First-principles data

| Formula | System | Method | Remark | Result |
|---|---|---|---|---|
| dried amorphous SiO2, with strained, exposed Si and 1.4 free OH per nm² | N atom (bonded to 2 C and Hf, and to Si of the surface; one of 2 alike) of intact adsorbed HfCp(NMe2)3, coverage 0.69 per nm² | HSE06 ΔSCF on r2SCAN+rVV10 geometries | its lab check passed, but had no case like this; one small patch, and a learned potential made the glass; the surface is metastable, as it has a lower form; partly dissociated, with a bond stretched by over 18% | core-level N 1s binding energy (from the vacuum level of the adsorbate-free surface, calibrated to one measured line) 404.98 eV |
| β-Si3N4 (0001) facet functionalized with NH2 at 6.0/nm² and NH at 6.0/nm² | surface N atom (bonded to Si, and to W of the adsorbate; accepting an H bond from N; level with the adsorbate-free surface's top heavy atom) beside the adsorbed product of the step N-WF5* + NH3 → N-WF4(NH2)* + HF (earlier: WF6 binds at N-H and loses F as HF), surface coverage 0.67 nm⁻² | r2SCAN ΔSCF on r2SCAN+rVV10 geometries | its lab check passed, but had no case like this; the product may have lower forms | core-level N 1s binding energy (from the vacuum level of the adsorbate-free surface, calibrated to one measured line) 400.56 eV; core-level N 1s binding-energy shift (relative to the substrate's own line) 0.14 eV; initial-state part of the N 1s shift (relative to the substrate's own line) 0.38 eV; final-state (screening) part of the N 1s shift (relative to the substrate's own line) -0.24 eV |